First-principles data

Compound  Space group  System  Functional  Remark  Result
SnPdAg2F8  P-1  -  SevenNet-0 (machine-learned potential)  doubtful: it relaxed to a cell whose proportions differ from the given one's by over 8%  bulk modulus B0 34 GPa
GaIrV  P-62m  (10-10) facet, 6.2 Å film  DFT-r2SCAN  doubtful: the cells may be in different spin or electronic states, so their differences needn't come from the stated change  mean density of states in a window of roughly ±0.2 eV centred on EF 0.616 states/eV per atom
PtS2O8  C2/m  -  r2SCAN+D3(BJ)  -  unit cell dimension a 9.697 Å; b lattice parameter 6.638 Å; unit cell dimension c 4.549 Å
GaYF6  Fm-3m  (001) facet, 12.2 Å film  DFT-HSE06  -  EA 2.81 eV